Formula	System	Theory	Separation of the aluminum and oxygen atoms between which the reaction forms a bond [Å]	Bond order (Mayer) of the Al–O bond formed on going from reactants to products
the product complex of the gas-phase ligand exchange Ir(acac)(cod) + Al(CH3)2Cl → Ir(cod)Cl + Al(acac)(CH3)2	singlet; acac: acetylacetonate, cod: 1,5-cyclooctadiene	ωB97X-D3(BJ)	1.86	1.36
intermediate of the gas-phase ligand exchange Ni(acac)2 + AlH(CH3)2 → NiH(acac) + Al(acac)(CH3)2	triplet, with both the old and the new bonds; acac: acetylacetonate	ωB97X-D3(BJ)	1.87	0.55